Computed values

orthorhombic MgLi₂SiSe₄ [Pmn2₁]; QSGW; smallest direct gap from quasiparticle self-consistent GW 5.06 eV
tetragonal CsScS₄H₄ [I-4]; QSGW; smallest direct gap from quasiparticle self-consistent GW 6.79 eV
CsGeI3 [R3m]; QSGW; smallest direct gap from quasiparticle self-consistent GW 1.71 eV; vs experiment: band gap 1.63 eV
LaAlH6 [R-3m]; QSGW; smallest direct gap from quasiparticle self-consistent GW 5.02 eV
orthorhombic BeNH₂Br [C222₁]; QSGW; smallest direct gap from quasiparticle self-consistent GW 8.85 eV
tetragonal bismuth oxytelluride (Bi₂O₂Te) [I4/mmm]; QSGW; smallest direct gap from quasiparticle self-consistent GW 1.82 eV
rhombohedral MgPb₂TeO₆ [R3]; QSGW; smallest direct gap from quasiparticle self-consistent GW 5.94 eV